Crystal  Space group  System  Functional  Result
LaRuC$_{2}$  Amm2, No. 38  -  GGA-PBEsol  lowest optical-branch frequency at the BZ center (negative for an imaginary mode) 116.8 1/cm; EPC constant λ 0.863; mean free path of electrons at room temperature 3.247 nm
LaAg$_{2}$Al$_{2}$  I4/mmm, No. 139  +3% axial strain in the [110] direction  HSE  lowest optical-branch frequency at the BZ center (negative for an imaginary mode) 49.21 1/cm
HfIr2Ga  I4/mmm  -2.4% biaxial strain in the (001) plane, other dimensions held  r²SCAN  lowest optical-branch frequency at the BZ center (negative for an imaginary mode) 134.0 1/cm
Lu$_{2}$InBiO$_{6}$  R3, No. 146  -  GGA-PBEsol  lowest optical-branch frequency at the BZ center (negative for an imaginary mode) 97.07 1/cm; average high-frequency dielectric constant 5.274; direction-averaged n(0) 2.297; refractive index difference n$_{e}$ − n$_{o}$ -0.051
CaMg$_{2}$Au$_{3}$  P4/mmm, No. 123  -  GGA-PBEsol  lowest optical-branch frequency at the BZ center (negative for an imaginary mode) 54.21 1/cm
Sn2As2STe4  P-3m1  on the lattice of Sn2Sb2STe4  rVV10  lowest optical-branch frequency at the BZ center (negative for an imaginary mode) -75.35 1/cm
LuScAs$_{2}$O$_{8}$  I$\bar{4}$m2, No. 119  +1.5% shear deformation between [001] and [100]  r²SCAN  lowest optical-branch frequency at the BZ center (negative for an imaginary mode) 91.53 1/cm; average high-frequency dielectric constant 3.643; direction-averaged n(0) 1.909
CrMoIr$_{8}$  P4/m, No. 83  -  r²SCAN  lowest optical-branch frequency at the BZ center (negative for an imaginary mode) 119.2 1/cm